First-principles data

compound; symmetry; system; functional; remark; result
the reaction CHOH* → HCO* + H* on Al/Cu-terminated η2-CuAl(001) (axes b < c < a); -; -; rev-vdW-DF2; this method missed its lab check; reaction barrier measured from the adsorbed reactant 0.61 eV
gas-phase dissociative ionization e⁻ + Fe(CO)4(NMe3) → Fe(CO)4 + NMe3⁺ + 2 e⁻; -; -; r2SCAN-D4//ωB97X-D3(BJ); "not checked against measurements; the double hybrid and the other functionals disagree; a ground state's spin is unsure"; 0 K thermochemical threshold energy 8.74 eV
Zn2SnO4 (P4122) with 3.12% of the Zn atoms replaced by Ge (7.7×10²⁰ cm⁻³); -; supercell with periodic neutral dopants, first shell 6 O, lattice vectors of the undoped host (r2SCAN), local symmetry 2; r2SCAN; "not checked against measurements; another form is close in energy, and other methods may prefer it"; "average Ge nearest-neighbor distance 1.950 Å; minimum nearest-neighbour distance of Ge 1.905 Å; longest bond length around Ge 2.008 Å; off-centre displacement of germanium 0.06 Å; mean bond distance between the atom to be replaced and its first neighbours in the perfect host crystal 2.123 Å; mean Δa/a_0 (free cell) 0.212 %"
monoclinic HfO2; -; Al at the Hf position adjacent to Nb at the Hf position, charge -1, spin 1/2, about C1 symmetry, nucleus: Al with 6 O at 1.85 to 2.11 Å, part of the defect, 3.77 Å from the atom with the most spin; HSE06; the isotropic part lacks core polarization; "isotropic ²⁷Al HFCC 2.92 MHz; ²⁷Al anisotropic hyperfine constant b (A∥ = a + 2b) 0.49 MHz"
alpha-BeO; -; P at the Be position, charge state +1; r2SCAN; -; "d_NN(P–O) 1.65 Å; P–O stretching force constant for the nearest O atom 16.1 eV/Å²; phosphorus–oxygen separation for the 2nd to 3rd closest neighbouring oxygen atoms 1.67 Å; radial force constant k_r between P and each of the 2nd to 3rd closest neighbouring O atoms 16.1 eV/Å²; separation between phosphorus and its 4th closest neighboring oxygen atom 2.33 Å; spring constant along the line from phosphorus to the 4th closest oxygen atom 1.9 eV/Å²"
amorphous indium-zinc oxide (2:1 In:Zn); -; "O atom (bonded to 3 In and 1 Zn; 3.08 Å from the defect) at interstitial H (charge -1; as a hydroxyl; nearest metals Zn at 2.4 Å, Zn at 2.7 Å, Zn at 2.7 Å, In at 2.8 Å and In at 2.9 Å)"; r2SCAN; "such values missed their lab check; a learned potential made the glass; it may ionize in a larger cell; metals trap two of the electrons, and in HSE06 such forms are almost never as stable as charge +1; includes a lasting rearrangement of the glass"; "nuclear quadrupole coupling constant C_Q of ¹⁷O 2.70 MHz; asymmetry parameter of the nuclear quadrupole interaction 0.30"
N2H4* → NH2NH* + H* on Mo(110) already carrying 1.1 × 10¹⁴ C6H6/cm²; -; surface cell area 1.75 nm²; harmonic transition-state theory on RPBE//rev-vdW-DF2; -; "decadic logarithm of the forward rate coefficient in s⁻¹ at 200 °C 8.4; decadic logarithm of the forward rate coefficient in s⁻¹ at 300 °C 9.2; decadic logarithm of the forward rate coefficient in s⁻¹ at 400 °C 9.7; common logarithm of the rate constant of the back reaction in s⁻¹ per site, at 300 °C and unit coverages -2.6"
4H-SiC; P63mc, no. 186; Pd at the Si position, 4H phase, defect on the Si h site, charge state +2, without free-carrier scattering, orientationally averaged; HSE06 (partly with r2SCAN force constants) + T-matrix and Boltzmann transport; "the same calculation in r2SCAN missed its lab check on dopants that give free carriers; the defect's scattering is probably a little low; rough, as it's largely extrapolated to long waves; from a small supercell, whose images affect the defect strongly"; lattice thermal conductivity at room temperature for a defect concentration of 1 × 10²¹ cm⁻³ 57.7 W/(m·K)
Pt(111), with a quarter layer of O in fcc hollows (2×2); -; recoil ejection of O from the surface, primary knock-on atom O in the topmost position, 3 O–Pt bonds to the slab, directed along the normal toward vacuum, 1.07 nm² cell, 0 K; r2SCAN; -; "mean length of its O–Pt bonds with the surface prior to the kick 2.02 Å; net Bader charge of the kicked oxygen atom prior to recoil -0.70 e; average QTAIM charge of the Pt atoms directly bonded to it before the impulse 0.23 e"
β-Si3N4(0001) surface with 6.0 F and 6.0 NH per nm²; -; intact adsorbed HfCl4, at a coverage of 0.67/nm²; r2SCAN on r2SCAN+rVV10 geometries; -; adsorption-induced vacuum level shift ΔE_vac (relative to the surface without adsorbate) 0.44 eV
single-layer SnS-type Ge2SSe with upper Ge/S and lower Ge/Se atoms; -; in a form that is relaxed from a start with the two planes slid opposite ways, and the metals close together between the chalcogens, on the polar form's lattice; r2SCAN+rVV10; "not checked against measurements; the gap closes away from the polar form, so it's sensitive to the k-mesh"; relative energy E_rel with the polar configuration as reference -21.93 meV per 4-atom cell
InP; -; Pd at the In position, energetically preferred configuration in each charge state; r2SCAN; the spin is unsure; "lowest of the three principal elastic dipole components, charge -1, Fermi level pinned to the VBM (positive = lattice dilation) -8.0 eV; middle of the three eigenvalues of the elastic dipole P, charge state q = -1, Fermi level pinned at the VBM, P > 0 for expansion -7.2 eV; maximum eigenvalue of the elastic dipole tensor P_ij for q = -1 and E_F = E_VBM (positive = expansive) -1.4 eV"